compound; symmetry; system; method; remark; result
AlTi₃C; R3̄m, #166; Br substitutional on C (Br_C), 1 in 7; BEEF-vdW; -; average DOS within approximately ±0.4 eV of the Fermi level 0.874 states/eV per atom
VNICl₃; -; two-dimensional (2D) nanosheet; PBEsol+U; -; VBM depth below vacuum 6.64 eV
Ni₂PdSi₂; P4/mbm, #127; -; HSE06 hybrid DFT; -; calculated band-gap energy 0.00 eV
InMnTi₂; P4/mmm, #123; -; MACE-MPA-0 (machine-learned potential); "doubtful: it relaxed to a cell whose proportions differ from the given one's by over 8%; without LO-TO splitting"; top zone-centre optical mode 215 cm^-1